Calculated properties

PBEsol run on La12Sn3Al (P4/mmm) finished: energy of formation = -0.45 eV per atom